First-principles data

amorphous In-Ga-Zn oxide (In:Ga:Zn = 10:1:1), O atom (bonded to 2 In and 1 Ga at 2.02 to 2.18 Å), defect-free, quenched sample 6 by LAK on r²SCAN geometries (remark: such values missed their lab check; a learned potential made the glass) → ¹⁷O quadrupolar coupling constant C_Q 4.40 MHz
OH-terminated amorphous SiO2 (4.1 OH nm⁻²), band of the bend of OH bonded to Si (the 2nd highest in wavenumber of 3 such; 2 modes per cell) at the reacting site before the step O-H* + O-MoOCl3* → (O)2MoOCl2* + HCl (earlier: MoOCl4 binds at O-H and loses Cl as HCl), lateral cell size 1.5 nm² by r²SCAN+rVV10 (remark: such values missed their lab check in r2SCAN+rVV10; one small patch, and a learned potential made the glass) → harmonic vibrational frequency (intensity-weighted average) 882 cm^-1
fluorinated MgO(111), with 13.1 bridging F per nm², after adsorbing 6.6 HF per nm², reaction HF(g) → HF(surface, split or whole), 0.92 nm² cell by HSE06//r²SCAN+rVV10 (remark: not checked against measurements; a rebuilt layer, which a real surface needn't reach) → ΔE_r averaged over coverage from 0 to this value -1.11 eV, average ΔE of reaction over the coverage range from 4.4 per nm² to the present coverage -1.43 eV
tetragonal zirconium(IV) silicate (I4_1/amd, #141), defect pair of an Al atom occupying a Si lattice site and a P atom occupying a Si lattice site, lowest-energy structure taken separately for each charge by DD-r²SCAN (remark: the supercell may bias an open shell's anisotropy; not checked against measurements) → minimum eigenvalue of the elastic dipole tensor P(q = +1), electron chemical potential at the VBM (positive for a defect that expands the host) 1.2 eV, P_2 (principal elastic dipole components ordered P_1 ≤ P_2 ≤ P_3, positive = expansive), q = +1, E_F = E_VBM 6.3 eV, most positive principal value of the elastic dipole tensor for charge state +1, Fermi level pinned at the VBM (positive for an expansive defect) 9.3 eV